Calculated properties

Crystal & Symmetry & System & Theory & Remark & Result \\
\hline
tetragonal Ag1 Hf1 Ta1 & P4/nmm & - & MS-PBEl & - & near-Fermi-level density of states (DOS, window half-width ≈ 0.2 eV) 0.826 states/eV per atom \\
trigonal Cu1 In3 La3 Rh2 & P31m & neutral antisite lanthanum on the indium sublattice ($\mathrm{La_{In}}$), vs. pure elements, 27 atoms/cell & r2SCAN+rVV10 & doubtful: it includes the strain energy of another functional's geometry & E$_{form}$ 0.68 eV \\
tetragonal Ge1 Ta1 Ti2 & P4/mmm & (110) surface, t$_{film}$ = 7.0 Å & MGGAC & - & work function Φ 4.60 eV \\
InSb & P42/mnm & (110) surface, 8.4 Å film & r2SCAN & - & γ$_{surf}$ 0.86 J m⁻² \\
Rh$_3$In$_2$S$_2$ shandite & - & - & PBEsol & - & near-Fermi-level density of states (DOS, window half-width ≈ 0.4 eV) 0.437 states/eV per atom; G$_{VRH}$ 56.41 GPa; E$_{VRH}$ 145.7 GPa; c$_{11}$ 218.1 GPa; c$_{12}$ 82.80 GPa; c$_{13}$ 67.92 GPa \\
AgC2N2H4S & P-1 & Cd substituting for Ag, 1 in 6 & r2SCAN & - & total spin moment per cell 1 μ_B; maximum spin magnetic moment on a single atom 0.147 μ_B \\
S6 Ta1 Zr2 & - & neutral missing sulfur atom ($\mathrm{v_{S}}$) (next to 2 Ta and 1 Zr) in a sheet, vs. pure elements, 27 atoms/cell & HSE06 & doubtful: it includes the strain energy of another functional's geometry & E$_{form}$ 2.36 eV \\
monoclinic Cd1 Li1 Rb1 S2 & C2/m & (010) surface, t$_{film}$ = 8.4 Å & r2SCAN & - & IP 4.75 eV \\